Calculated properties

Task: estimate the r2SCAN ΔSCF result for Pd substituting for In in bixbyite indium oxide (charge +1, on the In site with 6 O at 2.18 Å, atom: O with 1 Pd at 2.03 Å and 3 In at 2.19 to 2.26 Å, 2.0 Å from the defect) (remark: such values missed their lab check).
Answer: core-level O 1s binding-energy shift (relative to the perfect crystal) 0.56 eV, initial-state part of the O 1s shift (relative to the perfect crystal) 0.93 eV and final-state (screening) part of the O 1s shift (relative to the perfect crystal) -0.37 eV